hematite (Fe₂O₃), [112̄0]–[0001] shear strain: +2.25% by DFT-r2SCAN → net magnetic moment μ 2.00 μB/atom; vs experiment: unstrained Fe2O3 (α (hematite), R-3c): saturation moment per atom 0.002 μB (in a saturating field, along perpendicular to [111], weak ferromagnetic moment of canted antiferromagnet)
GeS₃Sn in P3̄1m, trigonal by r²SCAN+rVV10 → c33 36.82 GPa, c44 8.29 GPa, isotropic Poisson ratio (VRH) 0.288